{"formula": "MoMn", "sg": "No. 166", "xc": "r²SCAN", "magnetic moment per atom [μB/atom]": 0.00}
{"formula": "La₅Ir₂Ag", "sg": "No. 140", "xc": "r²SCAN", "magnetic moment per atom [μB/atom]": 0.10}